Simulation summary

| formula | symmetry | system | method | remark | binding energy of interstitial He to the vacancy (positive if they attract, without zero-point energy) [eV] | binding energy of interstitial He to the vacancy (positive if they attract, with zero-point energy from r2SCAN) [eV] |
|---|---|---|---|---|---|---|
| hexagonal Pd2Si | P-62m | V_Pd–He complex, most stable Pd vacancy site, He with 5 Si and 12 Pd neighbors | RPBE on rescaled r2SCAN geometries | not checked against measurements | 1.29 | 1.29 |